| crystal | symmetry | case | method | remark | result |
|---|---|---|---|---|---|
| ThCrS3 (thorium chromium sulfide) | Pnma | (100) surface plane, 10.6 Å film | DFT (PBEsol) | not the ground state | N(E) within ~0.2 eV of E_F 0.466 states/eV per atom; spin polarization ratio near the Fermi energy -28.86 %; max. atomic spin moment m_s 2.922 μ_B |
| Pt4Pd5Zn4 intermetallic | - | (110)-cut slab, about 14 Å thick (on the ordered crystal's own axes), with Au for the outermost Pt | DFT (PBEsol) | - | N(E) within ~0.2 eV of E_F 0.518 states/eV per atom |
| ZrTaCSn | P-3m1 | (11-20) surface plane, 8.2 Å film | r²SCAN+D3(BJ) | - | N(E) within ~0.2 eV of E_F 0.449 states/eV per atom |
| SrHfPt intermetallic | P4/nmm | (100) surface plane, 9.3 Å film | MS0 | - | N(E) within ~0.2 eV of E_F 1.248 states/eV per atom |
| ZrAgAl intermetallic | - | (001)-cut slab, about 11 Å thick (on the ordered crystal's own axes), with Cu for the outermost Ag | HISS+SOC | - | N(E) within ~0.2 eV of E_F 0.354 states/eV per atom |
| CaInF6 (calcium indium fluoride) | Fm-3m | (001) surface plane, 4.3 Å film | DFT (PBEsol) | - | N(E) within ~0.2 eV of E_F 2.562 states/eV per atom |
| fluorite-type Ga2Au | - | (111) surface plane, 14.0 Å film | DFT (r2SCAN) | - | N(E) within ~0.2 eV of E_F 0.376 states/eV per atom |
| Co3Pt4Cu intermetallic | P4/mmm | (110) surface plane, 9.5 Å film | HISS | doubtful: the cells may be in different spin or electronic states, so their differences needn't come from the stated change | N(E) within ~0.2 eV of E_F 0.238 states/eV per atom; spin polarization ratio near the Fermi energy -14.55 %; max. atomic spin moment m_s 2.626 μ_B |